Calculations on heavily Ga-doped 4H-SiC (P6_3mc) with 2.08% substitution on the C sublattice (1.0×10²¹ cm⁻³) (neutral dopants periodically arranged on hexagonal sites (4 Si neighbors, symmetry 3m), undoped lattice constants from r2SCAN, SOC omitted) with HSE06 on r2SCAN geometries (remark: not checked against measurements; another form is close in energy, and other methods may prefer it; the valence band edge is ill-defined) yield a theoretical mean energy of the lowest minority-spin Ga p level in the gap (above the valence band edge) of 0.76 eV, a theoretical bottom of the lowest minority-spin Ga p level in the gap (above the valence band edge) of 0.75 eV, a theoretical top of the lowest minority-spin Ga p level in the gap (above the valence band edge) of 0.77 eV, a filling of the lowest minority-spin Ga p level in the gap of 100 % and a share on Ga of the lowest minority-spin Ga p level in the gap of 30 %.